Ge₂Mn₅Na₂O₁₀ in C2, monoclinic | r2SCAN+U | energy lowering from the most stable collinear to a non-collinear spin structure: 3.0 meV per magnetic atom | frozen-geometry noncollinear (NCL) energy gain: 2.5 meV per magnetic atom | E(lowest coplanar or collinear) − E(noncoplanar): 0.0 meV per magnetic atom | energy lowering from the trial's own spin structure to the most stable one found, whether collinear or non-collinear: 3.0 meV per magnetic atom | spin-spin angle θij of the nearest noncollinear pair: 137 degrees | net moment per magnetic atom from an unconstrained noncollinear calculation: 0.56 Bohr magnetons
GeIrMn₂ in P4/mmm, tetragonal | LDA | energy lowering from the most stable collinear to a non-collinear spin structure: 21.8 meV per magnetic atom | frozen-geometry noncollinear (NCL) energy gain: 22.1 meV per magnetic atom | E(lowest coplanar or collinear) − E(noncoplanar): 0.0 meV per magnetic atom | energy lowering from the trial's own spin structure to the most stable one found, whether collinear or non-collinear: 24.7 meV per magnetic atom | spin-spin angle θij of the nearest noncollinear pair: 108 degrees | net moment per magnetic atom from an unconstrained noncollinear calculation: 1.22 Bohr magnetons
AsLi₃Mn₂Sn in P4mm, tetragonal | r²SCAN | energy lowering from the most stable collinear to a non-collinear spin structure: 0.0 meV per magnetic atom | frozen-geometry noncollinear (NCL) energy gain: 0.0 meV per magnetic atom | E(lowest coplanar or collinear) − E(noncoplanar): 0.0 meV per magnetic atom | energy lowering from the trial's own spin structure to the most stable one found, whether collinear or non-collinear: 0.0 meV per magnetic atom | net moment per magnetic atom from an unconstrained noncollinear calculation: 0.00 Bohr magnetons | magnetisation μ₀M with spins free to rotate: 0.00 T
B₂CGdNi₂ in I4/mmm, tetragonal | r²SCAN | energy lowering from the most stable collinear to a non-collinear spin structure: 0.0 meV per magnetic atom | frozen-geometry noncollinear (NCL) energy gain: 0.0 meV per magnetic atom | E(lowest coplanar or collinear) − E(noncoplanar): 0.0 meV per magnetic atom | energy lowering from the trial's own spin structure to the most stable one found, whether collinear or non-collinear: 0.0 meV per magnetic atom | net moment per magnetic atom from an unconstrained noncollinear calculation: 7.28 Bohr magnetons | magnetisation μ₀M with spins free to rotate: 1.30 T
Mn7O8 in Fm-3m | r2SCAN+U | energy lowering from the most stable collinear to a non-collinear spin structure: 0.0 meV per magnetic atom | frozen-geometry noncollinear (NCL) energy gain: 0.0 meV per magnetic atom | E(lowest coplanar or collinear) − E(noncoplanar): 0.0 meV per magnetic atom | energy lowering from the trial's own spin structure to the most stable one found, whether collinear or non-collinear: 0.5 meV per magnetic atom | net moment per magnetic atom from an unconstrained noncollinear calculation: 0.00 Bohr magnetons | magnetisation μ₀M with spins free to rotate: 0.00 T
Co3GaSn2 in P6/mmm | r²SCAN | energy lowering from the most stable collinear to a non-collinear spin structure: 0.0 meV per magnetic atom | frozen-geometry noncollinear (NCL) energy gain: 0.0 meV per magnetic atom | E(lowest coplanar or collinear) − E(noncoplanar): 0.0 meV per magnetic atom | energy lowering from the trial's own spin structure to the most stable one found, whether collinear or non-collinear: 0.0 meV per magnetic atom | net moment per magnetic atom from an unconstrained noncollinear calculation: 0.00 Bohr magnetons | magnetisation μ₀M with spins free to rotate: 0.00 T
CoF₃ in C2, monoclinic | r²SCAN | energy lowering from the most stable collinear to a non-collinear spin structure: 0.0 meV per magnetic atom | frozen-geometry noncollinear (NCL) energy gain: 0.0 meV per magnetic atom | E(lowest coplanar or collinear) − E(noncoplanar): 0.0 meV per magnetic atom | energy lowering from the trial's own spin structure to the most stable one found, whether collinear or non-collinear: 0.0 meV per magnetic atom | net moment per magnetic atom from an unconstrained noncollinear calculation: 0.80 Bohr magnetons | magnetisation μ₀M with spins free to rotate: 0.17 T
Fe₂IrO₈Tc in P2, monoclinic | r²SCAN | energy lowering from the most stable collinear to a non-collinear spin structure: 0.0 meV per magnetic atom | frozen-geometry noncollinear (NCL) energy gain: 0.0 meV per magnetic atom | E(lowest coplanar or collinear) − E(noncoplanar): 0.0 meV per magnetic atom | energy lowering from the trial's own spin structure to the most stable one found, whether collinear or non-collinear: 0.0 meV per magnetic atom | net moment per magnetic atom from an unconstrained noncollinear calculation: 0.00 Bohr magnetons | magnetisation μ₀M with spins free to rotate: 0.00 T